First-principles data

Formula & Space group & System & Method & Result & measured \\
\hline
Sc$_{2}$In$_{2}$YN$_{5}$ & R3m, No. 160 & - & DFT-PBEsol & crystal density 6.438 g/cm³; mean nearest-neighbour distance 2.293 Å; a-axis lattice constant 3.281 Å; unit-cell parameter c 39.71 Å; average of the 6 shortest interatomic distances from the Y site 2.358 Å & - \\
Te & Pm-3m, No. 221 & uniaxial strain ∥ [110]: -1% & DFT-r2SCAN & crystal density 6.556 g/cm³; mean nearest-neighbour distance 3.184 Å; min. Te–1NN distance 3.184 Å; distance from Te to its farthest first-shell neighbor 3.187 Å; mean lateral strain ε$_{lat}$ 0.445 % & unstrained Te (hexagonal chains, P3121): density = 6.25 g/cm³ (298 K) \\
ordered Cd$_{0.5}$Hg$_{0.5}$Se & R3m, No. 160 & - & DFT-PBE & crystal density 6.447 g/cm³; mean nearest-neighbour distance 2.696 Å; a-axis lattice constant 4.414 Å; unit-cell parameter c 21.57 Å; average of the 4 shortest interatomic distances from the Se site 2.701 Å & - \\
LiW$_{2}$O$_{6}$ & Fm-3m, No. 225 & - & DFT-PBEsol & crystal density 6.936 g/cm³; mean nearest-neighbour distance 2.005 Å; a-axis lattice constant 7.667 Å; average of the 12 shortest interatomic distances from the Li site 2.711 Å & - \\
InAgO & Pma2, No. 28 & - & rev-vdW-DF2 & crystal density 6.915 g/cm³; mean nearest-neighbour distance 2.150 Å; a-axis lattice constant 6.897 Å; lattice parameter b 4.017 Å; unit-cell parameter c 8.275 Å; average of the 2 shortest interatomic distances from the Ag site 2.147 Å & - \\
Pt$_{3}$Hg$_{3}$Ga$_{2}$ & Pm, No. 6 & - & DFT-PBE & crystal density 13.14 g/cm³; mean nearest-neighbour distance 2.650 Å; a-axis lattice constant 5.087 Å; lattice parameter b 4.024 Å; unit-cell parameter c 8.238 Å; β (conventional cell) 96.24 degrees & - \\
NbMoSe$_{2}$S$_{2}$ & P-6m2, No. 187 & - & PBE+D3(BJ) & crystal density 5.953 g/cm³; mean nearest-neighbour distance 2.498 Å; a-axis lattice constant 3.276 Å; unit-cell parameter c 12.33 Å; average of the 6 shortest interatomic distances from the Nb site 2.567 Å & - \\
Al4N2PAs & Imm2 & - & PBE+D3(BJ) & crystal density 2.625 g/cm³; mean nearest-neighbour distance 2.102 Å; a-axis lattice constant 3.601 Å; lattice parameter b 13.19 Å; unit-cell parameter c 6.442 Å; average of the 3 shortest interatomic distances from the Al site 2.114 Å & - \\